Crystal & Space group & Case & Functional & Remark & Result \\
\hline
C₂₄H₂₈N₂O₆ & P-1 & - & r²SCAN+rVV10 & - & mean Bader charge (C) 0.24 e; mean Bader charge (H) 0.16 e; mean Bader charge (O) -1.23 e; mean Bader charge (N) -1.33 e \\
SrCa₂Te₃ & P-3m1 & - & HSE06 & - & calculated least direct gap 3.35 eV; calculated band gap with spin-orbit coupling 2.01 eV; calculated least direct gap with spin-orbit coupling 3.13 eV \\
Sc₂AuC & P6₃/mmc & - & r2SCAN & metallic, and in good metals electrons carry most of the heat & bulk over shear modulus 2.50; longitudinal sound speed 4.82 km/s; transverse sound speed 2.46 km/s; mean sound speed 2.76 km/s; Debye temperature 321 K; minimum lattice thermal conductivity 0.83 W/(m K) \\
Rb₂Pb₂Ti₂O₇ & P-3m1 & - & r2SCAN & - & energy of formation -2.4 eV per atom \\
TlNbF₆ & R-3 & - & HSE06 & - & calculated band gap 5.3 eV \\
Ta₂RhPt & Cmmm & - & r2SCAN & - & unscreened plasma energy of free electrons 6.90 eV; least unscreened plasma energy over polarisations 6.85 eV; lowest plasmon 14.20 eV; sunlight absorbed by an opaque piece 37 %; daylight through a 10 nm film 14 %; width of hyperbolic range 0.00 eV \\
Hf₆PtIn₂ & P-62m & - & r2SCAN & - & electrons per atom (filled shells, Hf 5d) 3.0; band centre from the Fermi level (filled shells, Hf 5d) -1.69 eV; electrons per atom (filled shells, Pt 5d) 8.7; band centre from the Fermi level (filled shells, Pt 5d) -4.60 eV; electrons per atom (filled shells, In 5s) 1.1; band centre from the Fermi level (filled shells, In 5s) -6.07 eV \\
Ba₂Pt₄ZnGa₃ & P-4m2 & - & r2SCAN & - & interband ε2 (3 eV) 8.6; interband ε2 (5 eV) 5.1 \\
K₂PaV₂O₇ & C2/m & - & HSE06 & - & sizes of the largest moments within atomic spheres (V) 1.07 μB \\
Nb₄VS₈ & P6₃/mmc & - & r2SCAN & - & bulk modulus 87 GPa \\
V₃NiRh₄ & Pmma & - & r2SCAN & - & states at the Fermi level 0.74 per eV per atom \\
BiInAl2S6 & C2/c & - & HSE06 & - & calculated band gap 2.2 eV \\
C₂H₆ONCl & P2₁/m & - & r²SCAN+rVV10 shifted to the HSE06 gap & - & onset of direct absorption at 1 per μm 5.92 eV; calculated onset above band gap 0.16 eV; onset of direct absorption at 10 per μm 5.95 eV; direct absorption at 589 nm 0.00 per μm; efficiency of an ideal solar cell 0.5 μm thick by direct absorption 0.0 % \\
Ca₃MgSn & Cmcm & - & r2SCAN & - & states at the Fermi level per eV per atom of its element (Ca 3d) 0.45; states at the Fermi level per eV per atom of its element (Sn 5s) 0.031; states at the Fermi level per eV per atom of its element (Sn 5p) 0.16 \\
Cu₂AsS₃ & Cmc2₁ & - & r2SCAN & - & states at the Fermi level 0.56 per eV per atom \\
Zr₄CuInC₂ & P-6m2 & - & r2SCAN & - & interband ε2 (0.5 eV) 37; interband ε2 (0.75 eV) 45; interband ε2 (1 eV) 44; interband ε2 (1.25 eV) 24; interband ε2 (1.5 eV) 17; interband ε2 (2 eV) 12 \\
Zr₃Sn₄Sb₂ & C2 & 119Sn Mössbauer effect & r2SCAN & - & mean isomer shift against CaSnO3 or SnO2 2.06 mm/s \\
Ag₂AuNpO₆ & C2/m & - & r²SCAN shifted to the HSE06 gap & - & refractive index at 589 nm (nearly perpendicular to the bc plane) 2.84; refractive index at 589 nm (along b) 3.06; refractive index at 589 nm (at 9° from c) 3.09 \\
LiPa2Pt3 & C2/m & - & r2SCAN & - & mean Bader charge (Li) 0.85 e; mean Bader charge (Pa) 1.79 e; mean Bader charge (Pt) -1.48 e \\
C14H12CoN4 & C2/c & - & r²SCAN+rVV10 & - & net moment 0.0 μB per atom \\
BaLuCo4O7 & Pna21 & - & r²SCAN+U & - & energy above hull 0.0 meV/atom; density 6.31 g/cm³ \\
Cs₃Rb₂KI₆ & C2/m & - & r²SCAN+rVV10 & - & energy above hull 25 meV/atom; cohesive energy 2.86 eV/atom; density 3.69 g/cm³; formation energy with spin-orbit coupling -1.715 eV/atom \\
CaZnBi & C2/m & - & r²SCAN+rVV10 & - & electrons per atom (filled shells, Zn 3d) 10; band centre from the Fermi level (filled shells, Zn 3d) -7.94 eV; electrons per atom (filled shells, Bi 6s) 1.9; band centre from the Fermi level (filled shells, Bi 6s) -11.46 eV; electrons per atom (filled shells, Bi 6p) 4.7; band centre from the Fermi level (filled shells, Bi 6p) -2.70 eV \\
Zn2WMoO6 & P21/c & - & r²SCAN+U & - & elastic constant (C44) 64.7 GPa; elastic constant (C55) 79.5 GPa; elastic constant (C66) 113 GPa; elastic constant (C15) 14.6 GPa; elastic constant (C25) 5.3 GPa; elastic constant (C35) -11.9 GPa \\